Simulation summary

At the HISS level, ZrSn2S2Se4 (P-3m1) shows a calculated band-gap energy of 1.1 eV.
According to r2SCAN+SOC, GaAg5Zr (P4/mmm) has a V/N of 19 Å^3/atom.
At the vdW-DF3-opt2 level, Cs2H2FCl3 (Fmm2) shows a V/N of 27 Å^3/atom.
At the PET-OMAD-S (machine-learned potential) level, W2Nb3 (Fmmm) shows a V/N of 17 Å^3/atom.
According to r2SCAN+SOC, Pb4GeSn3 (Amm2) (-1.6% biaxial strain in the (010) plane) has a calculated band-gap energy of 0.0 eV.
According to rVV10, hexagonal gallium telluride (P63/mmc) ([1-100] axis strained uniaxially by -1.2%) has a N(E) within ~0.2 eV of EF of 0.024 states/eV per atom, an E_strain of 0.836 meV per atom and a tension-positive uniaxial stress of -0.719 GPa.
According to r2SCAN+rVV10, tin selenide (I4/mmm) (at 2 GPa) (remark: without LO-TO splitting) has a top zone-centre optical mode of 165 1/cm.
At the PBEsol+D3(BJ) level, ordered HgS0.25Se0.5Te0.25 (R3m) shows an E_f of -0.2 eV atom⁻¹.